Simulation summary

NbW2S3Te3 [Cm, monoclinic], -1.2% (100) biaxial strain / r2SCAN+D3(BJ) / maximum distance from S to its first-shell neighbors 2.437 Å / strain perpendicular to the (100) plane 1.062 %
C12H12S4 [P21/c, monoclinic], under 2 GPa / r2SCAN+D3(BJ) / maximum distance from S to its first-shell neighbors 1.762 Å / volumetric strain -9.462 %